Simulation summary

Q: What does SevenNet-0 (machine-learned potential) give for Ga_Cd (4-fold site) in Cd2AsBr (P3m1, trigonal) (1 in 18)?
A: The energy of substitution is 0.33 eV.

Q: What does r2SCAN+D3(BJ) give for P_Se (site 2 of 4) in WHf3Se8 (Pmm2, orthorhombic) (1 in 16) (remark: doubtful)?
A: The energy of substitution is 2.01 eV.

Task: estimate the PBEsol result for Fe_Ga in GaAlN2 (Pmc2_1, orthorhombic) (1 in 8) (remark: doubtful: it includes the strain energy of another functional's geometry).
Answer: energy of substitution 2.17 eV

Task: estimate the PET-MAD-S 1.6 (machine-learned potential) result for B_Si (next to 4 Si) in GeSi2 (P3m1, trigonal) (1 in 36).
Answer: energy of substitution 0.47 eV

Q: What does PET-OMAD-S (machine-learned potential) give for P_As (site 3 of 3) in Ga2AsSb (P3m1, trigonal) (1 in 9)?
A: The energy of substitution is -0.01 eV.

Task: estimate the PET-MAD-S 1.6 (machine-learned potential) result for Li_Pd in L11 PdPt (1 in 16).
Answer: energy of substitution -1.85 eV

Task: estimate the PBEsol result for Zn_Ga in LiPtGa2 (Fm-3m, cubic) (1 in 16).
Answer: energy of substitution 0.15 eV

Q: What does PBEsol give for Ru_Mo (site 2 of 2) in WMo3N4 (P-3m1, trigonal) (1 in 12)?
A: The energy of substitution is 1.98 eV.